DFT results

wurtzite GaN (No. 186), pair made of a beryllium atom occupying a gallium lattice site and an aluminum atom occupying a gallium lattice site (Be(Ga)–Al(Ga)), charge 0, spin 1/2, about Cs symmetry, nucleus: N with 1 Al at 1.89 Å and 2 Ga at 1.94 Å, with the most spin by HSE06 hybrid DFT -> PAW-sphere p spin population of the atom 0.510 electrons
hydroxylated α-cristobalite SiO₂(101) with 4.9 single silanols per nm², reaction O-Mn(C5H5)* + N2H4 → O-Mn(NHNH2)* + CpH (co-reactant's ligand exchange; following O-H* + MnCp2 → O-Mn(C5H5)* + CpH; the grafted Mn is bonded to one O and one OH of the surface), 1.63 nm² cell by r2SCAN+rVV10 (remark: the reference surface isn't in its lowest form) -> zero-point vibrational contribution to the activation energy out of the adsorbed precursor state -0.16 eV, ΔE_ZPE of the TS with respect to the separated reactants -0.07 eV, ZPE shift of the initial-state adsorption energy (before reaction) 0.09 eV
F on O's site in amorphous Ga-Zn oxide (Ga:Zn = 2:1), at an O site originally bonded to Ga at 1.82 Å, Ga at 1.95 Å, Zn at 1.98 Å, Fermi level at the conduction band minimum, against ½F2 and ½O2 by HSE06 (relaxed in HSE06) (remark: a learned potential made the glass; not checked against measurements; one site in one model) -> energy of formation for charge state +1 -0.09 eV
4H-SiC, pair made of a magnesium atom occupying a silicon lattice site and a boron atom occupying a silicon lattice site (Mg(Si)–B(Si)), 4H polytype, charge 0, C1 symmetry, local vibrational mode: the 3rd highest of 3, mostly of atoms other than the defect's B, in a phonon gap by r2SCAN meta-GGA (remark: its lab check passed, but had no case like this; the ground state's spin is unsure) -> mode frequency (harmonic) 670 cm⁻¹, harmonic wavenumber ν̃ after ¹¹B → ¹⁰B isotope substitution of the defect boron atom 673 cm⁻¹, harmonic LVM frequency ω with ¹³C instead of ¹²C at one C neighbor 1.67 Å from the defect B atom 661 cm⁻¹
amorphous Ga-Zn-O with Ga:Zn = 1:1, O atom (bonded to 2 Ga and 2 Zn at 1.92 to 2.11 Å), defect-free, quenched sample 6 by HSE06 on r2SCAN geometries (remark: such values missed their lab check; a learned potential made the glass) -> ¹⁷O quadrupole coupling constant (C_Q) 2.01 MHz
C at the Σ13 (431)[-111] symmetric tilt grain boundary in bcc W, interstitial, 0.98 solute atoms per nm² by LAK + Landauer transport (remark: the same calculation in r2SCAN missed its lab check on pure metals' clean boundaries; the functionals differ widely on the added resistance; may not be converged) -> increase in resistance-area product over the clean boundary -0.14 fΩ m², RA product 1.76 fΩ m², 1 − T̄ (T̄ = mean electron transmission probability) 55.9 %, G/A (Landauer) 0.3171 ×10¹⁵ S/m²
bixbyite In₂O₃ (No. 206), calcium atom occupying an indium lattice site (Ca(In)), C2-symmetric In site, charge +1, no free-carrier scattering, 1e20 defects/cm³, 300 K, relaxation-time approximation by r2SCAN + T-matrix and Boltzmann transport (remark: this method missed its lab check on dopants that give free carriers; the defect's scattering is probably a little low) -> frequency below which phonons carry 50% of the heat 1.3 THz, phonon mean free path Λ corresponding to a normalized cumulative thermal conductivity of 50% 130 nm
the reaction Al(CH3)3* → Al(CH3)2* + CH3* on Mo(321) precovered with 5.4 Al per nm², 1.11 nm² cell by rev-vdW-DF2 (remark: this method missed its lab check on clean surfaces' barriers; an adsorbed state may be short-lived; it may split as it lands; the barrier may be too low, as DFT didn't follow the whole path) -> activation energy (Ea) relative to the adsorbed reactant state 0.02 eV